Calculated properties

## RbNa2GaO3 (rubidium sodium gallium oxide) (Cmcm, #63)
DFT (r2SCAN) results
nearest neighbours (Ga–O): 1.83 Å
nearest neighbours (Na–O): 2.34 Å
nearest neighbours (Rb–O): 2.78 Å

## RbNaPtH6 (rubidium sodium platinum hydride) (P312, #149)
DFT (r2SCAN) results
nearest neighbours (Pt–H): 1.63 Å
nearest neighbours (Na–H): 2.29 Å
nearest neighbours (Rb–H): 2.76 Å

## Hf3CoIr2 intermetallic (Cmmm, #65)
DFT (r2SCAN) results
nearest neighbours (Hf–Co): 2.75 Å
nearest neighbours (Hf–Ir): 2.79 Å

## NbNi15Si4 (niobium nickel silicide) (P4/mmm, #123)
DFT (r2SCAN) results
nearest neighbours (Ni–Si): 2.42 Å
nearest neighbours (Ni–Ni): 2.45 Å
nearest neighbours (Nb–Ni): 2.48 Å

## Cu(SO2)2(PF6)2 (Fdd2, #43)
DFT (r2SCAN) results
nearest neighbours (S–O): 1.43 Å
nearest neighbours (P–F): 1.58 Å
nearest neighbours (Cu–F): 1.93 Å

## Rb2TiW3O12 (rubidium titanium tungsten oxide) (C2, #5)
DFT (r2SCAN) results
nearest neighbours (W–O): 1.79 Å
nearest neighbours (Ti–O): 1.91 Å
nearest neighbours (Rb–O): 2.91 Å

## K2PdAs2Se6 (P-3, #147)
r²SCAN+rVV10 results
nearest neighbours (As–Se): 2.41 Å
nearest neighbours (Pd–Se): 2.52 Å
nearest neighbours (K–Se): 3.30 Å

## Ca2SiO4 (C2/c)
DFT (r2SCAN) results
nearest neighbours (Si–O): 1.60 Å
nearest neighbours (Ca–O): 2.20 Å

## TiIr3Al2 intermetallic (P4/mmm, #123)
DFT (r2SCAN) results
nearest neighbours (Ir–Al): 2.59 Å
nearest neighbours (Ti–Ir): 2.72 Å

## La8SiP3Cl4 (R-3m, #166)
r²SCAN+rVV10 results
nearest neighbours (La–P): 2.90 Å
nearest neighbours (La–Si): 2.94 Å
nearest neighbours (La–Cl): 3.07 Å

## TaMnCoIr intermetallic (Pmmm, #47)
DFT (r2SCAN) results
nearest neighbours (Mn–Co): 2.65 Å
nearest neighbours (Ta–Ir): 2.65 Å

## SmRhIn (P-62m)
DFT (r2SCAN) results
nearest neighbours (Rh–In): 2.75 Å
nearest neighbours (Sm–Rh): 3.03 Å